NbSc2SrO6 (R32), under 4.5 GPa pressure
functional: DFT-PBEsol
electronic DOS g(EF): 0.597 states/eV per atom

macedonite (lead titanate)
functional: DFT-PBEsol
a-axis lattice constant: 3.875 Å
theoretical density: 7.998 g/cc
avg. NN distance rNN: 1.999 Å
maximum first-shell bond length around titanium: 1.968 Å
expt.: a = 3.905, c = 4.152 Å (tetragonal, 298 K), density = 7.9 g/cm³ (single crystal)

4H-silicon carbide, under biaxial strain of +1% in the (0001) plane
functional: revPBE
mh* (harmonic average over directions): 0.595 m0
strain energy: 3.240 meV atom⁻¹
average in-plane stress (tensile positive): 5.432 GPa
expt.: unstrained SiC (4H, P63mc): hole mass = 1 m_e (300 K)

SnInCu3Ni3 (Pmm2), in the unit cell of Ni3Au3InSn
functional: DFT-PBEsol
calculated band-gap energy: 0.00 eV

Ni4SeTe3 (P-3m1), P-3m1 order with 25% unlike pairs
functional: optB86b-vdW
remark: doubtful: it includes the strain energy of another functional's geometry
heat of formation: -0.19 eV per atom

H2TaNbO6 (C2/c)
functional: HSE06@PBE
calculated band-gap energy: 5.67 eV

Li8GeO6 (R-3), under biaxial strain of +1.6% in the (0001) plane
functional: GLLB-SC
conduction-band effective mass: 0.73 m0

MoTiSi2 (Pmm2), under biaxial strain of +0.75% in the (001) plane
functional: DFT (r2SCAN)
a-axis lattice constant: 3.140 Å
lattice parameter b: 4.033 Å
unit-cell edge length c: 4.613 Å
theoretical density: 5.684 g/cc
avg. NN distance rNN: 2.624 Å
minimum distance from Mo to its nearest neighbors: 2.622 Å

Co2K2Ge2O7 (Ama2)
functional: DFT (r2SCAN)
magnetic moment: 0.00 Bohr magnetons per atom

Hf3La2Li2Se10 (I4/mmm), under 4 GPa pressure
functional: DFT (r2SCAN)
calculated minimum direct energy gap: 0.652 eV

NbHfN2 (P-6m2)
functional: DFT-PBE
DOS near EF (about ±0.2 eV): 0.423 states/eV per atom
mean Fermi velocity ⟨vF⟩: 3.467 10⁵ m/s

lead zirconate (PbZrO3) (I4/mcm)
functional: GLLB-SC
calculated band-gap energy: 4.17 eV

NiIrRu2 (Pmm2)
functional: DFT-PBEsol
V/N: 12.9 Å³ per atom

As4P3I3, 2D slab, +4% in-plane biaxial strain
functional: DFT-PBE
remark: doubtful
VBM depth below vacuum: 5.45 eV

TiZrSrBaO6 (F-43m)
functional: DFT-PBEsol
theoretical density: 5.773 g/cc
avg. NN distance rNN: 2.155 Å
a-axis lattice constant: 8.089 Å
mean bond length between the Zr site and its 6 nearest neighbours: 2.081 Å

cubic zirconium nitride, under biaxial strain of +4.5% in the (110) plane
functional: DFT-PBEsol
DOS near EF (about ±0.2 eV): 0.331 states/eV per atom
mean Fermi velocity ⟨vF⟩: 9.914 10⁵ m/s
strain energy: 69.79 meV atom⁻¹
average in-plane stress (tensile positive): 19.96 GPa

Mn6Fe3GeSi2 (P-3m1)
functional: DFT-PBEsol
calculated band-gap energy: 0.00 eV

CrTlLi4O4 (Fmm2)
functional: PBE+U
maximum spin magnetic moment on a single atom: 2.920 μB

Ni3PtGe2Si2 (Pm), under 1.5 GPa pressure
functional: DFT-PBE
V/N: 13.7 Å³ per atom

GaSc4N5 (I4/m)
functional: DFT-PBEsol
heat of formation: -1.64 eV per atom

Sc2Se2Te, 2D slab, -0.75% in-plane biaxial strain
functional: DFT-PBE
remark: doubtful
VBM depth below vacuum: 5.41 eV

Li2I3 (R-3c), in the unit cell of Ag2I3
functional: DFT-PBEsol
avg. NN distance rNN: 2.888 Å
mean bond length between the Li site and its 6 nearest neighbours: 2.932 Å

YSi2NbO8 (I-4), under biaxial strain of -3.6% in the (001) plane
functional: DFT-PBE
V/N: 9.9 Å³ per atom

Si4CGe3 (Amm2)
functional: MACE-MPA-0 (machine-learned potential)
V/N: 18.5 Å³ per atom

Pb2HgSn2Te5 (P4mm)
functional: DFT-PBEsol
V/N: 30.3 Å³ per atom

SnSi3 (Imm2)
functional: HSE06@PBE
calculated minimum direct energy gap: 0.732 eV

ordered ZnS0.5Te0.5 (R3m), under biaxial strain of -0.8% in the (0001) plane
functional: PET-OMAD-S (machine-learned potential)
V/N: 23.2 Å³ per atom

Ti3W3Al2C4 (P-3m1)
functional: rev-vdW-DF2
DOS near EF (about ±0.4 eV): 0.351 states/eV per atom

In2Sc5YN8 (R3m)
functional: SevenNet-l3i5+D3(BJ) (machine-learned potential)
heat of formation: -1.51 eV per atom

antiperovskite InLa3O (Pm-3m)
functional: MACE-MPA-0 (machine-learned potential)
V/N: 26.0 Å³ per atom

Mg2SiGeO6 (Cm)
functional: mBJ
calculated minimum direct energy gap: 5.812 eV

ordered Ge0.25Si0.75 (Cm), +1% [100] uniaxial strain
functional: GFN1-xTB (tight binding)
conduction-band effective mass: 0.37 m0